Q: What does r2SCAN+rVV10 give for a polar o-phase (Pca21) ZrO2 (111) film with 5 layers of metal ions and vacuum on both sides (polar c direction, relaxed lateral lattice parameters, as-cut area basis, both faces bare) (remark: not checked against measurements)?
A: The mean bond length of O bound to 2 cations (at the polarization's negative face) is 1.99 Å, the mean Bader charge of O bound to 2 cations (at the polarization's negative face) is -1.25 e, the mean bond length of O bound to 3 cations (at the polarization's negative face) is 2.14 Å, the mean Bader charge of O bound to 3 cations (at the polarization's negative face) is -1.34 e, the mean bond length of O bound to 4 cations (at the polarization's negative face) is 2.20 Å and the mean Bader charge of O bound to 4 cations (at the polarization's negative face) is -1.34 e.

Q: What does rev-vdW-DF2 give for iodine loss from Al(CH3CH(CH2)CH3)2I* to give Al(CH3CH(CH2)CH3)2* and I* on aluminum-terminated θ-CuAl2(001) (remark: this method puts whole depositions too far uphill)?
A: The reaction energy (each species adsorbed separately) is 0.17 eV.

Task: estimate the r2SCAN-D4/SMD//B3LYP-D4 result for Ge–O bond cleavage in GeCl3-OGeH3 (a cluster model of GeO2) by HF2⁻ in aqueous solution (with 3 extra explicit water molecules and 1 M etchant, via an associative route) (remark: this method missed its lab check).
Answer: Gibbs energy of the fourth transition state relative to the separated reactants (Ge-O breaks, 25 °C) 17.2 kJ/mol and Gibbs energy of the product complex relative to the separated reactants (25 °C) -31.1 kJ/mol

Task: estimate the r²SCAN result for Si on W's site paired with one W vacancy in W5Si3 in I4/mcm (remark: not checked against measurements; a lower path may exist; an unusually large prefactor, for which the harmonic approximation is untested).
Answer: Vineyard attempt frequency (along c) 9100 THz